[HSEsol] K2ZrTaO6 (Fm-3m): softest optical mode frequency at q = 0 (negative if unstable) = 151.9 cm^-1
[DFT-PBEsol] FeCoPt (P6_3/mmc): softest optical mode frequency at q = 0 (negative if unstable) = 96.38 cm^-1
[PET-OMat-S (machine-learned potential)] Sr2Fe2CP2 (C2/m): softest optical mode frequency at q = 0 (negative if unstable) = 108.8 cm^-1
[DFT (LDA)] SiH8 (I-4m2): softest optical mode frequency at q = 0 (negative if unstable) = 108.8 cm^-1
[SevenNet-0+D3(BJ) (machine-learned potential)] H4GeNI3 (R3) (remark: doubtful: it relaxed to a cell whose proportions differ from the given one's by over 8%): softest optical mode frequency at q = 0 (negative if unstable) = -112.1 cm^-1
[DFT-PBEsol] KSnBi (P63mc): softest optical mode frequency at q = 0 (negative if unstable) = 29.73 cm^-1
[PET-MAD-S 1.6 (machine-learned potential)] CaAg2GeS4 (I-42m): softest optical mode frequency at q = 0 (negative if unstable) = -38.55 cm^-1
[SevenNet-l3i5 (machine-learned potential)] Ti2GeN (P6_3/mmc): softest optical mode frequency at q = 0 (negative if unstable) = 75.65 cm^-1
[PET-OMat-S (machine-learned potential)] Co4Pd3Pt2 (C2/m): softest optical mode frequency at q = 0 (negative if unstable) = 97.49 cm^-1
[SevenNet-0 (machine-learned potential)] TiCoNiCu (Pmmm): softest optical mode frequency at q = 0 (negative if unstable) = 134.3 cm^-1
[MACE-MPA-0 (machine-learned potential)] Ni5Pd2Zn (I4/mmm): softest optical mode frequency at q = 0 (negative if unstable) = 119.6 cm^-1
[HSE06+D3(BJ)] C10H8Br2Fe (P2_1), at a pressure of 2 GPa: softest optical mode frequency at q = 0 (negative if unstable) = 39.51 cm^-1
[MACE-MPA-0 (machine-learned potential)] Mo5Fe3 (Cmmm): softest optical mode frequency at q = 0 (negative if unstable) = 61.48 cm^-1
[PET-MAD-S 1.6 (machine-learned potential)] V2Ir3Zn (P4/mmm): softest optical mode frequency at q = 0 (negative if unstable) = 66.56 cm^-1
[PET-MAD-S 1.6 (machine-learned potential)] BaSrAu2S2Br2 (P4mm): softest optical mode frequency at q = 0 (negative if unstable) = 28.15 cm^-1
[DFT-PBEsol] WMoPt2 (Cmmm): softest optical mode frequency at q = 0 (negative if unstable) = 62.39 cm^-1
[SevenNet-l3i5 (machine-learned potential)] Ba2SbBr (R-3m): softest optical mode frequency at q = 0 (negative if unstable) = 48.97 cm^-1
[PET-OMAD-S (machine-learned potential)] ZrW3 (Immm): softest optical mode frequency at q = 0 (negative if unstable) = 130.0 cm^-1
[PET-MAD-S 1.6 (machine-learned potential)] Hg2AgSb (Amm2) (remark: doubtful): softest optical mode frequency at q = 0 (negative if unstable) = 16.93 cm^-1
[DFT-PBEsol] BaMg2Au3 (P4/mmm): softest optical mode frequency at q = 0 (negative if unstable) = 49.01 cm^-1
[SevenNet-0 (machine-learned potential)] Rb2NaCoH6 (P-3m1): softest optical mode frequency at q = 0 (negative if unstable) = -291.1 cm^-1
[PET-OMat-S (machine-learned potential)] Y3PdLi2 (P4/mmm): softest optical mode frequency at q = 0 (negative if unstable) = 60.76 cm^-1
[PET-OMat-S (machine-learned potential)] CuIn3Sb3 (Fmm2) (remark: doubtful: it relaxed to a cell whose proportions differ from the given one's by over 8%): softest optical mode frequency at q = 0 (negative if unstable) = -29.43 cm^-1
[rVV10] C8H4N2Se2 (P2_1/c), at a pressure of 1.5 GPa: softest optical mode frequency at q = 0 (negative if unstable) = 40.02 cm^-1